At the CCSD(T)//ωB97X-D3(BJ) level, gaseous SeO2F (name: fluorodioxoselenium) shows an adiabatic electron affinity of 4.42 eV.